Computed values

With HSE06 ΔSCF on r²SCAN+rVV10 geometries, we obtain for a Hf atom (in C6H16HfN2; bonded to 2 N, and to 3 O of the surface) of the adsorbed product of the step O-H* + O-Hf(NEtMe)3* → (O)2Hf(NEtMe)2* + HNEtMe (earlier: Hf(NEtMe)4 binds at O-H and loses NEtMe as HNEtMe) on hydroxyl-covered monoclinic HfO2(001) with a bridging OH density of 7.6 × 10¹⁴ cm⁻² (surface coverage 0.95 nm⁻²) (remark: its lab check passed, but had no case like this; its calibration, in a metal, may not carry over; the product may have lower forms; less sure for a transition metal in a compound) a core-level Hf 4f7/2 binding energy (from the vacuum level of the adsorbate-free surface, calibrated to one measured line) of 20.85 eV.